Calculated properties

Pb6STe5 (P-1, no. 2), neutral Cu interstitial defect, 24-atom supercell, elemental reference states
functional: DFT-LDA
remark: doubtful: it includes the strain energy of another functional's geometry
E_f: 1.16 eV

Al2InSc4N7 (Cm, no. 8), neutral antisite In on the Sc sublattice (site 1 of 4), 42-atom supercell, elemental reference states
functional: r2SCAN meta-GGA
E_f: 4.78 eV

bismuth(III) telluride, neutral Bi monovacancy (6-fold site) in a sheet, supercell size: 30 atoms, chemical potential limit: Bi-rich
functional: r2SCAN meta-GGA
remark: doubtful
E_f: 2.41 eV

ScAgP2O7 (C2), neutral P vacancy, 33-atom cell, from the pure elements
functional: r2SCAN meta-GGA
remark: doubtful: it includes the strain energy of another functional's geometry
E_f: 12.33 eV

AlGa3NAs3 (Pm, no. 6), neutral Ga monovacancy (site 2 of 3), 32-atom supercell, elemental reference states
functional: vdW-DF2
E_f: 1.80 eV

potassium hexahydridosilicate (P-3m1, no. 164), neutral H monovacancy, 54-atom supercell, elemental reference states
functional: PET-OMat-S (machine-learned potential)
E_f: 0.91 eV

Bi3Au2 (P63/mmc, no. 194), neutral H interstitial defect, supercell size: 30 atoms, chemical potential limit: Au-rich
functional: PET-OMat-S (machine-learned potential)
E_f: 0.82 eV

Ca2Ga2Al5 (P4/mmm), neutral Al vacancy (12-fold site), 36-atom cell, from the pure elements
functional: rev-vdW-DF2
remark: doubtful: it includes the strain energy of another functional's geometry
E_f: 0.48 eV